Within r2SCAN meta-GGA, Al_Sn in inverse spinel Zn2SnO4 (P4122, #91) is found to have a nearest-neighbor Al-O distance (charge state +1) of 1.85 Å, an Al displacement from the ideal lattice site, charge state +1 of 0.27 Å, a nearest-neighbor Al-O distance (charge state 0) of 1.91 Å, an Al displacement from the ideal lattice site, charge state 0 of 0.07 Å, a nearest-neighbor Al-O distance (charge state -1) of 1.89 Å and an Al displacement from the ideal lattice site, charge state -1 of 0.02 Å.